DFT results

MgB3N3Se (P-1) / DFT-HSE06 / computed energy band gap 3.9 eV
BaNiN (Pnma), (010) surface / DFT-r2SCAN / surface energy 1.0 J m⁻²
CaSiF6 (R-3) / DFT-r2SCAN / bulk modulus B 12 GPa
In2Ta2O5 (Immm) / DFT-r2SCAN / density 6.84 g/cm3 / energy relative to competing phases 238 meV atom⁻¹ / cohesive energy of the solid 6.05 eV/atom / DOS at EF 0.28 per eV per atom
PdNi (R-3m) / DFT-r2SCAN / bulk modulus B 185 GPa
TbFeSi (I41md) / DFT-r2SCAN / degree of spin polarisation of a current flowing in the best direction 11 % / largest altermagnetic splitting between spin-up and spin-down bands 0.64 eV / average altermagnetic spin splitting 0.114 eV / altermagnetic (AM) stabilisation energy ΔE = min(E_non-AM) − min(EAM) 13.3 meV per magnetic atom
Ti3ScN5 (P3m1) / DFT-r2SCAN / atomic volume 11 Å^3/atom
Nb2HfC3 (C2/m), spin polarisation off / DFT-r2SCAN / ΔEf -0.8 eV/atom
Be3Mo (Pm-3m) / DFT-r2SCAN / bulk modulus B 175 GPa
ZnCu4O3 (C2) / DFT-r2SCAN (remark: the magnetic order is undecided) / maximum on-site magnetic moment 0.60 μ_B / magnetization 0.00 T / absolute value of the spin polarization at EF 0.00 % / energy gain of the FM state over the most stable alternative spin configuration -40 meV per magnetic atom
Ga7Ge2 (C2/m) / DFT-r2SCAN / atomic volume 20 Å^3/atom
Mn2RuP (P4/mmm) / DFT-r2SCAN / computed energy band gap 0.0 eV
In2AgY2 (P21/m) / DFT-r2SCAN / density 6.71 g/cm3 / energy relative to competing phases 15 meV atom⁻¹ / cohesive energy of the solid 3.72 eV/atom / DOS at EF 0.52 per eV per atom
Ti2P (Pnma) / DFT-r2SCAN / density 4.77 g/cm3 / energy relative to competing phases -20 meV atom⁻¹ / cohesive energy of the solid 5.42 eV/atom / DOS at EF 0.80 per eV per atom [experiment: Ti2P (phase not stated): density 4.67 g/cm³ (X-ray)]
Re2Nb2Ba3K2O13 (I4/mmm) / DFT-r2SCAN / density 6.91 g/cm3 / energy relative to competing phases 59 meV atom⁻¹ / cohesive energy of the solid 5.89 eV/atom / DOS at EF 0.09 per eV per atom
CdTh5As4 (R3m) / r²SCAN+rVV10 (remark: the magnetic order is undecided) / magnetization M 0.1 μB per atom
Ni2MnGeO6 (R-3) / r²SCAN+U / magnetization M 0.0 μB per atom
LiK2CsGe2Si2 (P212121) / DFT-HSE06 / computed energy band gap 2.0 eV
Sc2TaN3 (P63/mmc) / derived from VASP (r²SCAN) and from the RPA on formation and cohesion (on r²SCAN's orbitals) / ΔEf(RPA) − ΔEf(DFT) 0.10 eV/atom
Y3TiO6 (Pm) / r²SCAN+U / density 5.27 g/cm3 / energy relative to competing phases 40 meV atom⁻¹
GaFe3Ti3Si2 (P-62m), (10-10) face / DFT-r2SCAN / surface energy 2.3 J m⁻²
TaNbN2 (P-6m2) / DFT-r2SCAN / atomic volume 11 Å^3/atom
rocksaline WMgN2 / AFQMC on cohesion (against r²SCAN) / ΔE_coh (AFQMC − DFT) 0.20 eV/atom
CuLaSiTe4 (P32) / r²SCAN+rVV10 / atomic volume 30 Å^3/atom